DFT results

- Fm-3m RbCl(100)/Fm-3m KBr(100) heterojunction, lattice match 2: r2SCAN+rVV10 with HSE06 band edges valence band offset of RbCl with respect to KBr -0.724 eV, conduction band offset of RbCl with respect to KBr 0.0520 eV
- Fm-3m BaF2(110) on P42/mnm GeO2(110): r2SCAN+rVV10 with HSE06 band edges valence band offset of BaF$_{2}$ with respect to GeO$_{2}$ -1.35 eV, conduction band offset of BaF$_{2}$ with respect to GeO$_{2}$ 3.74 eV